Simulation summary

According to MACE-MPA-0 (machine-learned potential), HfZrMo intermetallic [I4mm, tetragonal] has a bulk modulus of 117 GPa.

According to PET-OMat-S (machine-learned potential), Ti2Cu3Si [P63/mmc] has a bulk modulus of 137 GPa.